Simulation summary

According to r²SCAN+rVV10, CrSe6Sn3 [R3] has a cell volume per atom of 25.5 Å³/atom.
At the r²SCAN level, SrCo2Ga [P63/mmc] shows an elastic constant C11 of 192 GPa, an elastic constant C12 of 77.8 GPa, an elastic constant C13 of 9.8 GPa, an elastic constant C33 of 122 GPa and an elastic constant C44 of 7.7 GPa.
At the r²SCAN level, Ag5AuF4 [Cm] shows a ratio of bulk modulus to shear modulus of 7.21, a longitudinal sound velocity v_L of 3.30 km/s, a transverse wave speed c_T of 1.13 km/s, an average speed of sound of 1.28 km/s, a Debye temperature of 151 K and a κ_ph,min of 0.48 W m-1 K-1.
According to r²SCAN, As4Np3 [I-43d] has an occupied As 4p band center relative to the Fermi level of -2.29 eV.